{"compound": "HfWN2", "space_group": "P-6m2", "system": "(11-20) surface, 7.4 Å film", "method": "PET-OMat-S (machine-learned potential)", "surface energy γ [J/m^2]": 1.99}
{"compound": "Fe3PtPd4Ni4", "space_group": "Pm", "method": "DFT-PBE", "DOS near E_F (about ±0.4 eV) [states/eV per atom]": 0.929, "spin polarisation in the vicinity of the Fermi level [%]": -57.80, "largest atomic spin magnetic moment [Bohr magnetons]": 3.163}
{"compound": "Hf3ZrO8", "space_group": "Pmm2", "system": "In substituting for Hf (site 1 of 2), 1 in 6", "method": "DFT-PBE", "total magnetic moment per cell [Bohr magnetons]": 0.933, "largest atomic spin magnetic moment [Bohr magnetons]": 0.116}
{"compound": "(001)-oriented cubic tin telluride surface", "system": "15.7 Å film", "method": "LDA (VWN)", "remark": "doubtful: it includes the strain energy of another functional's geometry", "surface energy γ [J/m^2]": 0.31}